First-principles data

Crystal, Space group, Case, Theory, Result
TiNbO4, Pmn21, (100) in-plane biaxial strain of +2.4%, DFT (PBEsol), longest distance from O to its first shell of neighbours 2.088 Å; strain normal to the (100) plane -1.638 %
ZrMoO5, Pm, (010) in-plane biaxial strain of +1%, DFT (PBEsol), longest distance from O to its first shell of neighbours 2.194 Å; strain normal to the (010) plane -0.191 %
Pb2TiSnO6, Pmm2, (010) in-plane biaxial strain of +1.5%, DFT (PBE), longest distance from O to its first shell of neighbours 2.309 Å; strain normal to the (010) plane -1.050 %
ZrSi2O6, C222, -, DFT (PBE), longest distance from O to its first shell of neighbours 1.632 Å
ordered K0.5Rb1.5NiO2, Amm2, (001) in-plane biaxial strain of +2.4%, DFT (PBE), longest distance from O to its first shell of neighbours 1.702 Å; strain normal to the (001) plane -1.107 %
ordered Ba0.5Sr0.5TiO3, Amm2, (001) in-plane biaxial strain of +1.2%, DFT (PBEsol), longest distance from O to its first shell of neighbours 2.086 Å; strain normal to the (001) plane -0.650 %
Ta2O5, Pmm2, -, r2SCAN meta-GGA, longest distance from O to its first shell of neighbours 2.144 Å
NaH2OCl, Cmcm, external pressure of 3 GPa, DFT (PBEsol), longest distance from O to its first shell of neighbours 0.995 Å; change in volume -9.937 %